Simulation summary

Pb substituting for Cu at the Σ5 (310)[001] symmetric tilt grain boundary in fcc Cu, one Pb atom per 0.20 nm² of boundary, pulled along its normal at 0 K with the lateral lattice held, 40-site bicrystal 3.6 Å across at its narrowest with boundaries 12 Å apart, strain counted from the clean bicrystal's length, tension positive by r²SCAN (remark: not fully relaxed) => normal stress (at 24% strain) 7.3 GPa
Cd occupying Al lattice sites at the Σ7 (321)[-111] symmetric tilt grain boundary in fcc Al, 0.30 nm² of GB area per Cd atom, stretched perpendicular to the GB plane at 0 K, in-plane lattice parameters fixed, bicrystal of 52 sites, 4.9 Å minimum width, GBs 14 Å apart, strain measured from the undoped bicrystal length, tension taken as positive by r²SCAN (remark: not fully relaxed) => normal stress (at 15% strain) 4.8 GPa, normal stress (at 24% strain) 4.1 GPa